crystal, symmetry, theory, remark, formation energy referenced to the Immm phases of IrNi₆Cu₅ and IrNi₆Ag₅ [meV per atom]
IrNi6Cu3Ag2, Immm, r²SCAN, doubtful, 55.43